Compound  System  Theory  Remark  Harmonic wavenumber (intensity-weighted mean) [cm-1]
H-passivated Si(100)-2×1 surface made up of H–Si–Si–H dimers  band of the skeletal bend at CH bonded to two C and Hf (mixed with the skeletal bend at Hf bonded to five C, two N and Si; bend of CH bonded to two C and Hf; 2 modes per cell) at the reacting site after the step Si-H* + HfCp(NMe2)3 → Si-Hf(C5H5)(NMe2)2* + HNMe2, 1.2 nm² per periodic cell  GGA-PBEsol  the product may have lower forms  827
α-cristobalite SiO2(101) with a surface NH2 density of 4.9 nm⁻²  band of the scissor of NH2 bonded to Hf and Si (mixed with the scissor of NH2 bonded to Si; 2 modes per cell) at the reacting site after the step N-H* + HfCl4 → N-HfCl3* + HCl, 1.6 nm² per periodic cell  GGA-PBEsol  such values missed their lab check in r2SCAN+rVV10; one of several forms of this termination; the product may have lower forms  1496